With r2SCAN meta-GGA, we obtain for amorphous Fe76Co13Nb11 (at.%) (remark: a learned potential made the glass) a density of 7.987 g/cm³, a mean number of nearest neighbours of 12.7, an average distance between bonded atoms of 2.628 Å and a formation energy E_f of 0.116 eV per atom.